optB88-vdW//rev-vdW-DF2 run on N2 on N(CH3)2-precovered Mo(110) (4.5 N(CH3)2/nm²), surface cell area 1.12 nm² (remark: the same calculation in rev-vdW-DF2 missed its lab check on clean surfaces) finished: adsorption energy (negative if bound) = -1.13 eV, change in adsorption energy from the clean surface (positive if weaker) = 0.37 eV
optB88-vdW//rev-vdW-DF2 run on RuO4 on CO-precovered Ru(10-15) (8.9 CO/nm²), surface cell area 1.35 nm² (remark: the same calculation in rev-vdW-DF2 missed its lab check on clean surfaces; the layer rearranges into a higher form than its reference, and a lower one may exist; the search may have missed a lower arrangement of the layer) finished: adsorption energy (negative if bound) = -3.86 eV
rev-vdW-DF2 run on adsorbed RhCl(CO)2 on Rh(111) with preadsorbed Al at 11.9 atoms/nm², surface cell area 1.01 nm² (remark: this method missed its lab check on clean surfaces; a bond is so stretched that an adsorbate may be little more than its pieces; an adsorbed state may be short-lived; it may split as it lands; the search may have missed a lower arrangement of the layer) finished: adsorption energy (negative if bound) = -4.12 eV, change in adsorption energy from the clean surface (positive if weaker) = -0.54 eV
rev-vdW-DF2//r2SCAN+rVV10 run on XeF2 on aminated monoclinic HfO2(001) bearing 3.8 nm⁻² bridging NH2 and 3.8 nm⁻² bridging OH, adsorbed as the whole molecule, 0.95 per square nanometre (remark: not checked against measurements; the surface is metastable, as it has a lower form; at best metastable, as a reacted form is lower in r2SCAN+rVV10) finished: adsorption energy (negative if bound) = -0.45 eV